## cubic lanthanum(III) oxide (space group Ia-3, no. 206), Zr-for-La substitution (Zr_La), 8a site, CN = 6 (O), d_avg = 2.45 Å
DD-RSH-CAM results
remark: this charge state isn't settled
shortest Zr–O bond length, q = +1: 2.16 angstrom
zirconium displacement from the lattice site in the +1 charge state: 0.00 angstrom
shortest Zr–O bond length, q = -1: 2.10 angstrom
zirconium displacement from the lattice site in the -1 charge state: 0.38 angstrom

## dizinc stannate (space group P4_122, no. 91), Zr-for-Sn substitution (Zr_Sn)
HSE06 results
remark: this charge state isn't settled
shortest Zr–O bond length, q = +2: 2.01 angstrom
zirconium displacement from the lattice site in the +2 charge state: 0.28 angstrom
shortest Zr–O bond length, q = 0: 2.02 angstrom
zirconium displacement from the lattice site in the 0 charge state: 0.09 angstrom